Computed values

When CuO4Pt3 (Pmna) is calculated with r²SCAN+rVV10, the crystallographic density D_x is 12.12 g/cm³, the energy relative to competing phases is 45 meV/atom and the cohesive energy is 4.76 eV atom⁻¹.

We ran r²SCAN+rVV10 on LiO2Sc (Pnma) and found that its crystallographic density D_x is 3.48 g/cm³, its energy relative to competing phases is 33 meV/atom and its cohesive energy is 6.14 eV atom⁻¹.

When CuTe2 (Pa-3) is calculated with rev-vdW-DF2, the crystallographic density D_x is 7.32 g/cm³ and the DOS at E_F is 0.576 per eV per atom.

When As2MgSe2Te2 (R-3m) is calculated with vdW-DF-cx, the crystallographic density D_x is 5.64 g/cm³ and the energy relative to competing phases is 29 meV/atom.

When Fe8HfSb7Ta6 (R3) is calculated with r²SCAN, the crystallographic density D_x is 11.44 g/cm³, the energy relative to competing phases is 75 meV/atom and the cohesive energy is 5.10 eV atom⁻¹.

We ran r²SCAN+U on Be4Al7CrO16 (Pm) and found that its crystallographic density D_x is 3.83 g/cm³ and its energy relative to competing phases is 1 meV/atom.

When Au3Cu2Fe3 (P4/mmm) is calculated with r²SCAN, the crystallographic density D_x is 13.14 g/cm³, the energy relative to competing phases is 39 meV/atom, the cohesive energy is 4.00 eV atom⁻¹ and the DOS at E_F is 0.45 per eV per atom.

When GaMgN3Si (Cc) is calculated with r²SCAN, the crystallographic density D_x is 4.18 g/cm³, the energy relative to competing phases is 12 meV/atom and the cohesive energy is 5.05 eV atom⁻¹.

When K4In3AlP4 (Pm) is calculated with r²SCAN, the crystallographic density D_x is 3.19 g/cm³, the energy relative to competing phases is 36 meV/atom and the cohesive energy is 2.86 eV atom⁻¹.

When ScSe2Tb (R-3m) is calculated with r²SCAN, the crystallographic density D_x is 6.79 g/cm³, the energy relative to competing phases is 25 meV/atom and the DOS at E_F is 0.54 per eV per atom.

When HfReTaW3 (R3m) is calculated with PBEsol, the crystallographic density D_x is 17.66 g/cm³, the energy relative to competing phases is 119 meV/atom and the DOS at E_F is 0.65 per eV per atom.

We ran r²SCAN on Ge3K3PbRb (P-43n) and found that its crystallographic density D_x is 3.64 g/cm³, its energy relative to competing phases is 11 meV/atom and its cohesive energy is 2.52 eV atom⁻¹.